Formula	Symmetry	Case	Theory	Remark	Result
Ti2Pd3	Cmcm	-	optB88-vdW	-	average DOS within approximately ±0.2 eV of the Fermi level 0.850 states/eV per atom
Na<sub>3</sub>Ca<sub>3</sub>Sb<sub>2</sub>Bi	P-62m	-	PBEsol	-	mass per unit volume 4.124 g/cm³; average nearest-neighbor distance 3.156 Å; lattice parameter a 7.975 Å; unit-cell edge length c 4.691 Å; ⟨d⟩ from the Ca site to its 15 NNs 3.690 Å
Sr<sub>5</sub>Ag	P4/mmm	-	HSE06	-	calculated bandgap energy 0.00 eV
Ba<sub>2</sub>Mg<sub>4</sub>CoPt	Amm2	ordered Amm2 structure with 44% unlike-atom pairs	r2SCAN	-	mass per unit volume 4.749 g/cm³; average nearest-neighbor distance 2.892 Å; lattice parameter a 8.380 Å; b lattice parameter 13.24 Å; unit-cell edge length c 11.84 Å
Mg<sub>4</sub>S<sub>2</sub>I<sub>3</sub>Br	Cm	-	HSE06+D3(BJ)	without LO-TO splitting	highest optical phonon frequency at Γ 347 1/cm
TiMo<sub>3</sub>V<sub>2</sub>N<sub>6</sub>	P3m1	-	LDA	-	average DOS within approximately ±0.4 eV of the Fermi level 0.468 states/eV per atom
VGe2	I4/mmm	-	LDA	-	elastic Debye temperature θ<sub>D</sub> 529.5 K
TlAg<sub>2</sub>AuS<sub>2</sub>	C2/c	-	PBEsol	-	V/N 24.1 Å³/atom
CdMg4SeTe4	Imm2	-	r²SCAN+rVV10	-	E<sub>f</sub> -0.98 eV/atom
CdNbPt<sub>2</sub>	P4/mmm	-	LDA	-	average DOS within approximately ±0.2 eV of the Fermi level 0.423 states/eV per atom; average electron speed at the Fermi level 6.099 10⁵ m/s
ScAl<sub>2</sub>CNO	R-3m	-	r2SCAN	-	hole effective mass m<sub>h</sub>* harmonically averaged over directions 0.432 mₑ
GaAl2Se3	C2/m	on the lattice of GaAl2Te3	r²SCAN+D3(BJ)	-	hole effective mass m<sub>h</sub>* harmonically averaged over directions 1.327 mₑ
Ta<sub>2</sub>Nb<sub>2</sub>SiP<sub>7</sub>	P1	-	PET-OMat-S (machine-learned potential)	without LO-TO splitting	highest optical phonon frequency at Γ 383 1/cm
Pt<sub>3</sub>AgCd<sub>2</sub>	P4/mmm	-	PBEsol	-	E<sub>f</sub> -0.18 eV/atom
TiNi5Cu2	I4/mmm	+1.6% biaxial strain in the (001) plane	HSE12	-	calculated bandgap energy 0.00 eV
LaYScAlO<sub>6</sub>	R3	-	PBEsol	-	CBM effective mass 1.56 mₑ